Pt(CH₂CHCH₂)₂/CH₃CH(CH₃)OH thermal ALD process for Pt on Pt(111), doses: 10 Pa for 2 s then 100 Pa for 10 s, with 5 s purges by a mean-field microkinetic model on rev-vdW-DF2 (worse than guessing on published processes) (remark: this model missed its lab check; the precursor already loosens a ligand as it lands; the model has no sink for the precursor's carbon, so any that stays limits growth; self-limited growth, with solid C favoured; growth that counts as self-limited may still rise with the dose) => net Pt growth per cycle (300 °C) 1.1 atoms/nm²
Ru(cymene)(chd) adsorbed on Ru(10-15) precovered with 11.8 H per nm², 1.69 nm² cell, chd: 1,3-cyclohexadiene, cymene: p-cymene by r2SCAN+rVV10//rev-vdW-DF2 (remark: the same calculation in rev-vdW-DF2 missed its lab check on clean surfaces; an adsorbate's ring lies on the surface, and has nearly left its metal; an adsorbed state may be short-lived; it may split as it lands) => adsorption energy (negative if bound) -4.18 eV, change in adsorption energy from the clean surface (positive if weaker) 2.22 eV
H₂ on the (101) face of Al/Cu-terminated θ-CuAl₂ by rev-vdW-DF2 => H-H bond length within the adsorbate 0.75 Å
Si(OSiH₃)₂(SiH₃)-H cluster (model of silicon's native oxide) with its Si-H bond oxidized by H₂O₂ and NH₃ in aqueous solution, 3 further explicit waters, etchant at 1 mol/L, its parts already together, multistep oxidation by LC-ωPBE-D3(BJ)/SMD//B3LYP-D4 (remark: this method missed its lab check; the change with temperature is unreliable) => log10 of the Eyring rate per bond in s⁻¹ (80 °C, 1 mol/L of preassociated etchant) -4.0
interstitial H in amorphous In-Hf-Zn oxide (In:Hf:Zn = 3:1:2), charge +1, as a hydroxyl whose O is bonded to Zn at 2.03 Å, In at 2.13 Å, with the next O 1.67 Å from H by r²SCAN (remark: a learned potential made the glass; this method's wavenumbers just missed their lab check) => harmonic O-H stretch wavenumber 3176 cm-1, O-H bond length 0.990 Å, Bader charge of H 0.60 e
bare monoclinic ZrO2(-111), F atom (in C4F4; bonded to C; F-C 1.35 Å; one of 2 alike) of reacted hexafluorobutadiene (split into C4F4 (on O and Zr) and 2 × F (on Zr)), coverage 0.75 per nm² by PBEsol ΔSCF on r2SCAN+rVV10 geometries (remark: not checked against measurements; other products may be lower) => core-level F 1s binding-energy shift (relative to F bonded to C in gaseous C4F6, a weighted mean over 6 such atoms) -2.14 eV
alpha-quartz SiO₂, tin–copper complex (Sn_Si–Cuᵢ), charge 0, spin 1/2, about C1 symmetry, nucleus: O with 1 Si at 1.60 Å and 1 Sn at 1.96 Å, 1.96 Å from the atom with the most spin by DD-PBE0 on HSE06 geometries (remark: this charge is never the stable one) => isotropic ¹⁷O hyperfine coupling a -77.0 MHz, axial ¹⁷O hyperfine coupling b (A∥ = a + 2b) -17.2 MHz, quadrupole coupling eQVzz/h of ¹⁷O -4.39 MHz, net spin on the atom (in its Voronoi cell) 0.099 electrons
GaN, beryllium–fluorine complex (Be_Ga–F_N), in its lowest form at each charge by HSE06 (remark: not checked against measurements) => lowest principal value of the elastic dipole (positive if it expands the crystal) (charge -1, Fermi level at the valence band top) -12.9 eV, middle principal value of the elastic dipole (positive if it expands the crystal) (charge -1, Fermi level at the valence band top) -1.9 eV, highest principal value of the elastic dipole (positive if it expands the crystal) (charge -1, Fermi level at the valence band top) 7.1 eV